Simulation summary

formula, space group, system, theory, remark, site spin magnetisation (Voronoi-cell integration) [electrons]
polar orthorhombic hafnium oxide, "Pca2_1, #29", "Zr_Hf–Ta_Hf complex, charge -1, spin 1, about C1 symmetry, nucleus: Zr with 7 O at 2.06 to 2.32 Å, part of the defect, 3.34 Å from the atom with the most spin", PBEsol on HSE06 geometries, the electron may be partly the host's own, 0.097
4H-silicon carbide, -, "Ga_Si–Ga_Si complex, 4H polytype, charge -1, spin 1/2, on the hexagonal site of Si and the hexagonal site of Si, about Cs symmetry, nucleus: Si with 4 C at 1.82 to 1.90 Å, 1.82 Å from the atom with the most spin", PBEsol on HSE06 geometries, -, 0.005